Computed values

[r²SCAN+rVV10] Zr2Al2O7 in non-crystalline form, one triplet O2 molecule (remark: not checked against measurements; a learned potential made the glass; the search can miss sites where the gas takes an electron or reacts; in some cells the gas is partly an ion, which semilocal DFT favours, or some of the gas's spin passes to the glass): solution energy at the lowest site (from the free gas, negative if bound, median over 5 cells) = 0.77 eV, solution energy at the lowest site with zero-point energy (from the free gas, negative if bound, median over 5 cells) = 0.82 eV
[PBE0-D3(BJ) on r²SCAN+rVV10 geometries] ZnSnO3 in non-crystalline form, one Ne atom (remark: not checked against measurements; a learned potential made the glass; in some cells the energy may include a settling of the glass, or a lower site may be missing): solution energy at the lowest site (from the free gas, negative if bound, median over 3 cells) = 0.65 eV
[r²SCAN+rVV10] borosilicate glass (BSG) with 4 B atoms per 15 Si atoms (Si30B8O72 cell), one NH3 molecule (remark: not checked against measurements; the glass is a bond-switching model): solution energy at the lowest site (from the free gas, negative if bound, median over 5 cells) = -1.07 eV, solution energy at the lowest site with zero-point energy (from the free gas, negative if bound, median over 5 cells) = -0.88 eV